Computed values

At the LAK on r2SCAN geometries level, an O atom (bonded to 1 In, 2 Ga and 1 Zn; 2.73 Å from the defect) at an O vacancy holding two H (charge 0; as two H on metals; the missing O was bonded to 2 In, 1 Ga and 1 Zn; nearest metals In at 2.1 Å, Zn at 2.2 Å, Ga at 2.3 Å, In at 2.6 Å and Zn at 3.0 Å) in InGaZnO<sub>4</sub> with an amorphous structure (remark: such values missed their lab check; a learned potential made the glass) shows a ¹⁷O C_Q of -2.83 MHz.
At the HSE06 on r2SCAN geometries level, an O atom (bonded to 3 In; 3.80 Å from the defect) at an O vacancy (charge 0; the missing O was bonded to 3 In; nearest metals In at 2.0 Å, Zn at 2.2 Å, In at 2.4 Å, In at 2.5 Å and In at 2.9 Å) in a-In–Ga–Zn–O with cation ratio In:Ga:Zn = 5:1:3 (remark: such values missed their lab check; a learned potential made the glass; the structure isn't a minimum in HSE06; it may ionize in a larger cell) shows a ¹⁷O C_Q of 6.93 MHz.
According to r2SCAN with semicore states, an O atom (bonded to 4 In at 2.08 to 2.29 Å) in amorphous In2O3 (defect-free, quenched sample 4) (remark: such values missed their lab check; a learned potential made the glass) has a ¹⁷O C_Q of -2.80 MHz.
At the r2SCAN meta-GGA level, an O atom (bonded to 1 In and 3 Zn; 3.87 Å from the defect) at interstitial H (charge -1; as H on metal; nearest metals In at 1.8 Å, Zn at 1.9 Å, In at 2.5 Å, In at 2.8 Å and Zn at 2.8 Å) in amorphous In-Zn mixed oxide with a molar In-to-Zn ratio of 1:1 (remark: such values missed their lab check; a learned potential made the glass; usually not the lowest form at this charge) shows a ¹⁷O C_Q of -1.40 MHz and an electric-field-gradient (EFG) asymmetry η of 0.55.